Calculated properties

gaseous NiS, name: nickel monosulfide / binary-encounter-Bethe (BEB) theory on G0W0 levels//ωB97X-D3(BJ) (remark: not checked against measurements) / maximum total EI cross section 8.00 Å² / energy of the electron-impact ionisation cross-section maximum 84 eV
gaseous GaH2Cl, name: chlorodihydridogallium / binary-encounter-Bethe (BEB) theory on Hartree-Fock orbitals with an ωB97M-V threshold (remark: this method missed its lab check) / maximum total EI cross section 6.94 Å²
gaseous Al(OEt)2, name: diethoxoaluminium / binary-encounter-Bethe (BEB) theory on Hartree-Fock orbitals with an ωB97M-V threshold (remark: this method missed its lab check) / maximum total EI cross section 16.3 Å²
gaseous InCl2(AsH3), name: (arsine)dichloroindium / binary-encounter-Bethe (BEB) theory on Hartree-Fock orbitals with an ωB97M-V threshold (remark: this method missed its lab check) / maximum total EI cross section 15.1 Å²
gaseous OsF3, name: osmium trifluoride / binary-encounter-Bethe (BEB) theory on G0W0 levels//ωB97X-D3(BJ) (remark: not checked against measurements) / maximum total EI cross section 8.82 Å² / energy of the electron-impact ionisation cross-section maximum 102 eV
gaseous Mo(CO)2(PMe3), name: dicarbonyl(trimethylphosphine)molybdenum / binary-encounter-Bethe (BEB) theory on G0W0 levels//ωB97X-D3(BJ) (remark: not checked against measurements) / maximum total EI cross section 28.4 Å² / energy of the electron-impact ionisation cross-section maximum 70 eV
gaseous IrCl(OH), name: chloro(hydroxo)iridium / binary-encounter-Bethe (BEB) theory on G0W0 levels//ωB97X-D3(BJ) (remark: not checked against measurements) / maximum total EI cross section 11.6 Å² / energy of the electron-impact ionisation cross-section maximum 76 eV
gaseous Ti(NMe2)3, name: tris(dimethylamido)titanium / binary-encounter-Bethe (BEB) theory on G0W0 levels//ωB97X-D3(BJ) (remark: not checked against measurements) / maximum total EI cross section 31.2 Å² / energy of the electron-impact ionisation cross-section maximum 73 eV
gaseous SiOBr2, name: dibromooxosilicon / binary-encounter-Bethe (BEB) theory on Hartree-Fock orbitals with an ωB97M-V threshold (remark: this method missed its lab check) / maximum total EI cross section 10.9 Å²
gaseous AlMe2(dmp), name: (3-dimethylaminopropyl)dimethylaluminium / binary-encounter-Bethe (BEB) theory on G0W0 levels//ωB97X-D3(BJ) (remark: this method missed its lab check) / maximum total EI cross section 27.1 Å²
gaseous BiPh2, name: diphenylbismuth / binary-encounter-Bethe (BEB) theory on Hartree-Fock orbitals with an ωB97M-V threshold (remark: this method missed its lab check) / maximum total EI cross section 29.5 Å²
gaseous CoCl(CO), name: carbonylchlorocobalt / binary-encounter-Bethe (BEB) theory on G0W0 levels//ωB97X-D3(BJ) (remark: not checked against measurements) / maximum total EI cross section 9.98 Å² / energy of the electron-impact ionisation cross-section maximum 94 eV